DFT results

r2SCAN+rVV10 gives the reaction GaCl(g) → GaCl* (adsorption of a growth species) on clean GaP(001)-2×4 with mixed dimers (2.36 nm² cell) (remark: a bond of the slab itself opens; charges from the smooth valence density) a Bader charge of the adsorbed Ga atom of 0.76 e and a Bader charge of the adsorbed Cl atom of -0.61 e.